HfPtIn (P-62m) was studied in r²SCAN (remark: doubtful: it includes the strain energy of another functional's geometry), where its heat of formation equals -0.8 eV per atom.
Within GGA-PBEsol, triclinic Mg4Sn3GeAs8 (P1, No. 1) is found to have a heat of formation of -0.3 eV per atom.
Within HSE, monoclinic Ag4SnSiS6 (Cm, No. 8) (remark: doubtful: it includes the strain energy of another functional's geometry) is found to have a heat of formation of -0.4 eV per atom.
AlGaSSe2 (Pmm2) was studied in optB88-vdW (remark: doubtful: it includes the strain energy of another functional's geometry), where its heat of formation equals -0.8 eV per atom.
Within r²SCAN, rhombohedral CaAl2P2 (R-3m, No. 166) is found to have a heat of formation of -0.9 eV per atom.
Within r²SCAN, CaV2O6 (P-31m) is found to have a heat of formation of -2.8 eV per atom. Experimentally, CaV2O6 (C2/m) has a formation enthalpy of -2329.3 kJ/mol (single crystal, 298 K).
orthorhombic Hf3Cr2In3 (Immm, No. 71) (FM state) was studied in vdW-DF-cx (remark: doubtful: it includes the strain energy of another functional's geometry), where its heat of formation equals 0.1 eV per atom.
tetragonal Zn4O3Se (I-42m, No. 121) was studied in MACE-MPA-0 (machine-learned potential), where its heat of formation equals -1.3 eV per atom.
Within HSE, orthorhombic KAlSeTe (P222_1, No. 17) is found to have a heat of formation of -1.1 eV per atom.
monoclinic RhCu7 (P2/m, No. 10) was studied in BEEF-vdW (remark: doubtful: it includes the strain energy of another functional's geometry), where its heat of formation equals 0.0 eV per atom.
B2PAs (I-42d) was studied in RPA@r2SCAN, where its heat of formation equals -0.3 eV per atom.
ZrW4Se10 (P-3m1) was studied in rev-vdW-DF2 (remark: doubtful: it includes the strain energy of another functional's geometry), where its heat of formation equals -0.5 eV per atom.